Computed values

We ran DFT-PBEsol on Bi_Sn (4-fold site) in SrPdAuSn2 [No. 67] (1 out of 12) and found that its DOS within ~0.4 eV of E_F is 0.436 states/eV per atom.

We ran DFT-HSE06 on Au substituting for Ir in A15 V3Ir [Pm-3n] (1 in 8) and found that its DOS within ~0.4 eV of E_F is 0.507 states/eV per atom.

When Ni_Pd in Y2PdAs2 [No. 186] (1 out of 8) is calculated with r²SCAN-L, the DOS within ~0.4 eV of E_F is 0.219 states/eV per atom.

When Pd substituting for Ni in Ti2NiB2 [P4/mbm] (1 in 8) is calculated with DFT-HSE06, the DOS within ~0.4 eV of E_F is 0.373 states/eV per atom.

When neutral Vac_La in KLaFe2O6 [No. 123] (40 atoms per supercell) is calculated with DFT-PBEsol, the DOS within ~0.4 eV of E_F is 0.367 states/eV per atom, the spin polarisation near the Fermi level is -13.58 % and the max. atomic spin moment m_s is 2.505 Bohr magnetons.

We ran MS0 on neutral Ca_i in Ca2Pt4Zn3Ga [No. 115] (30 atoms per supercell) and found that its DOS within ~0.4 eV of E_F is 0.335 states/eV per atom.

We ran MS-PBEl on neutral Mg_Sb in Mg2Pd3Sb [No. 164] (36 atoms per supercell) and found that its DOS within ~0.4 eV of E_F is 0.357 states/eV per atom.

We ran DFT-HSE06 on neutral Vac_Zr (8-fold site) in Zr3RuFe2 [No. 123] (24 atoms per supercell) and found that its DOS within ~0.4 eV of E_F is 0.401 states/eV per atom, its spin polarisation near the Fermi level is 10.44 %, its total spin moment m_s of the cell is 12.98 Bohr magnetons and its max. atomic spin moment m_s is 2.532 Bohr magnetons.

We ran HISS on the (010) surface of Ca2Cu2Sn [C2/c] (5.6 Å film) and found that its DOS within ~0.4 eV of E_F is 0.449 states/eV per atom.

We ran DFT-HSE06 on neutral Cu_Ir in IrCuO4 [No. 109] (24 atoms per supercell) and found that its DOS within ~0.4 eV of E_F is 0.339 states/eV per atom.

When neutral Vac_Cu in Ti5MoCu2 [No. 139] (32 atoms per supercell) is calculated with DFT-HSE06, the DOS within ~0.4 eV of E_F is 0.950 states/eV per atom.

We ran rev-vdW-DF2 on Sc_Ti in C15 TiCr2 (1 out of 8) and found that its DOS within ~0.4 eV of E_F is 0.782 states/eV per atom.

We ran DFT-PBEsol on a neutral Nb vacancy in HfTaNb [P3m1] (27-atom cell) and found that its DOS within ~0.4 eV of E_F is 1.231 states/eV per atom.

We ran HSE06+D3(BJ) on neutral Vac_S (site 5 of 7) in TaW3S7Te [No. 1] (24 atoms per supercell) and found that its DOS within ~0.4 eV of E_F is 0.191 states/eV per atom.

When Sr3InO [No. 221] is calculated with DFT-r2SCAN, the DOS within ~0.4 eV of E_F is 0.626 states/eV per atom.

When a neutral La vacancy in CaLa2Si2 [P4/mbm] (30-atom cell) is calculated with DFT-r2SCAN, the DOS within ~0.4 eV of E_F is 0.577 states/eV per atom.